Simulation summary

| crystal | space group | method | result |
|---|---|---|---|
| rhombohedral Li₂NbOsO₆ | R3 | DFT (PBE) | volume per atom 10.6 Å^3/atom |
| hexagonal Li3Sb | P63/mmc | DFT (PBE) | single-crystal elastic constant C33 73.53 GPa; single-crystal elastic constant C44 15.88 GPa; ν_H 0.174; isotropic aggregate V_P 4.511 km/s; transverse acoustic velocity v_T in polycrystalline form 2.834 km/s; Debye temperature Θ_D from the average sound velocity 343.6 K |